| formula | space group | system | method | remark | result | experimental value |
|---|---|---|---|---|---|---|
| NbGe2Sb | R3m, no. 160 | - | MACE-MPA-0 (machine-learned potential) | - | lowest zone-center optical phonon frequency (negative if imaginary) 70.65 cm-1 | - |
| SbAlO3 | P4mm, no. 99 | at a pressure of 2 GPa | LDA | - | volume 11 Å3/atom | - |
| yttria (Y2O3) | Pbcn, no. 60 | - | WC | - | calculated band-gap energy 4.3 eV | Y2O3 (Ia-3): band gap = 5.6 eV (approximate) |
| TiHf3Se8 | P-4m2, no. 115 | - | PBE | - | volume 23 Å3/atom | - |
| HgCdSeTe | R3m, no. 160 | at a pressure of 2 GPa | HSE06+D3(BJ) | - | calculated band-gap energy 0.4 eV | - |
| Hf2P3I3 | Pm, no. 6 | under biaxial strain of +1.6% in the (001) plane | PBE+D3(BJ) | - | longest Hf–neighbour distance in the first coordination sphere 2.573 angstrom; perpendicular strain ε⊥ along the (001) normal -1.319 % | - |
| Sn2GeSeTe2 | P-3m1 | +1.6% biaxial strain in the (0001) plane | PET-OMAD-S (machine-learned potential) | - | volume 28 Å3/atom | - |
| SbB7N8 | Pmm2 | - | PBE+D3(BJ) | - | volume 10 Å3/atom | - |
| hexagonal H4NF | - | +4.5% [1-100]/[0001] shear strain | vdW-DF-cx | - | calculated lowest direct band-gap energy E_dir 6.662 eV | - |
| Pb4SSeTe2 | Pmm2, no. 25 | (001) biaxial strain, ε∥ = +1.6%, ε⊥ = 0 | r2SCAN | - | calculated band-gap energy 0.8 eV | - |
| LN-type zinc metastannate | - | - | PBEsol | - | reciprocal of the direction-averaged inverse hole effective mass 2.207 m_e | - |
| MnYC | P4/nmm, no. 129 | - | PBEsol | - | E_form -0.3 eV/atom | - |
| TlCuO2 | P6_3/mmc, no. 194 | - | SevenNet-0 (machine-learned potential) | - | volume 16 Å3/atom | - |
| SnZrSSe3 | - | isolated sheet, uniaxial strain εxx = +3.6%, x ∥ shortest lattice vector | PBE | - | calculated band-gap energy 0.0 eV | - |
| Zn2Mg3O5 | I4/mmm, no. 139 | - | r2SCANh | - | calculated band-gap energy 3.8 eV | - |
| NbTiPb2O6 | P4/mmm, no. 123 | - | PW91 | doubtful | maximum spin magnetic moment on a single atom 0.000 μ_B | - |
| GeSi3 | R3m | - | PBEsol | - | reciprocal of the direction-averaged inverse hole effective mass 0.185 m_e | - |
| wurtzite aluminum nitride | - | (11-20) biaxial strain, ε∥ = -4.5%, ε⊥ = 0 | PBEsol0 | - | calculated band-gap energy 6.8 eV | unstrained AlN (wurtzite, P63mc): band gap = 6.2 eV (300 K, direct) |
| BiCuNa2F6 | P4/mmm, no. 123 | - | PBEsol | - | E_form -2.0 eV/atom | - |
| ReMoS4 | Cm, no. 8 | - | LDA | doubtful: it includes the strain energy of another functional's geometry | E_form -0.8 eV/atom | - |
| Au3CuSn4 | P2/m | -3% uniaxial strain along [001] | r2SCAN | - | longest Sn–neighbour distance in the first coordination sphere 2.956 angstrom; mean transverse normal strain 1.065 % | - |
| Sn4GeSTe4 | R3m, no. 160 | - | optB88-vdW | - | calculated lowest direct band-gap energy E_dir 0.433 eV | - |
| chalcopyrite AgGaSe2 | I-42d | - | HSE06@PBE | - | calculated lowest direct band-gap energy E_dir 1.268 eV | band gap = 1.83 eV |
| SnIn3Cu2Au2 | Pmm2, no. 25 | under biaxial strain of -2% in the (010) plane | r2SCAN | - | longest Cu–neighbour distance in the first coordination sphere 2.975 angstrom; perpendicular strain ε⊥ along the (010) normal 2.923 % | - |